DFT results

Calculations on KBiTeS [R3m] (wavelength: 2090) with at 2090 nm, r2SCAN carried to HSE06's gap by Miller's rule yield a largest phase-matched effective d at 2090 nm of 46.88 pm/V, a phase-matched d²/n³ at 2090 nm of 67.103 pm²/V², a powder's d at 2090 nm of 35.93 pm/V and a largest d for like polarisations at 2090 nm of 52.46 pm/V. With at 2090 nm, r2SCAN carried to HSE06's gap by Miller's rule, we obtain for NaGaTeSe [Cc] (wavelength: 2090) a largest phase-matched effective d at 2090 nm of 22.77 pm/V, a phase-matched d²/n³ at 2090 nm of 38.505 pm²/V², a powder's d at 2090 nm of 19.37 pm/V and a largest d for like polarisations at 2090 nm of 35.22 pm/V.